Computed values

r2SCAN+rVV10 predicts that Ca8Sb5Te (I-4) (remark: metallic, and in good metals electrons carry most of the heat) has a bulk-to-shear modulus ratio of 1.82, a longitudinal elastic wave velocity (v_l) of 4.22 km/s, a sound velocity v_T (shear mode) of 2.37 km/s, a Debye-averaged speed of sound of 2.64 km/s, a Debye temperature of 253 K and an amorphous limit of the lattice thermal conductivity of 0.52 W m-1 K-1. r2SCAN predicts that MgIrGa2 (Cmcm) (remark: metallic, and in good metals electrons carry most of the heat) has a bulk-to-shear modulus ratio of 2.87, a longitudinal elastic wave velocity (v_l) of 4.16 km/s, a sound velocity v_T (shear mode) of 2.03 km/s, a Debye-averaged speed of sound of 2.28 km/s, a Debye temperature of 266 K and an amorphous limit of the lattice thermal conductivity of 0.70 W m-1 K-1.